DFT results

Within DFT (r2SCAN), LaRh3B2 (P6/mmm) is found to have a density ρ of 9.52 g/cc, a ΔE vs. competing phases of 20 meV per atom, an atomization energy per atom of 6.14 eV/atom and a DOS at the Fermi level of 0.49 per eV per atom.

MgTa$_{2}$Mn (P4/nmm) was studied in DFT (r2SCAN), where its volume equals 17.4 Å3/atom.